According to hybrid DFT (HSE06), a Ga atom occupying a Bi lattice site (Ga(Bi)) in BiSbTe3 (P2/m) (ordered phase of the alloy) has a nearest-neighbour Ga–Te distance, charge state 0 of 2.67 Å, a Δr(Ga) from the lattice site, q = 0 of 0.62 Å, a nearest-neighbour Ga–Te distance, charge state -2 of 3.02 Å and a Δr(Ga) from the lattice site, q = -2 of 0.04 Å.